DFT results

amorphous indium gallium oxide with an atomic In:Ga ratio of 3:1, Ga atom (bonded to 5 O at 1.86 to 2.01 Å), sample 5, generated by quenching, no defect introduced | r²SCAN (remark: such values missed their lab check; a learned potential made the glass) | ⁷¹Ga quadrupole coupling constant (C_Q): 7.9 MHz | quadrupolar asymmetry parameter η$_Q$: 0.69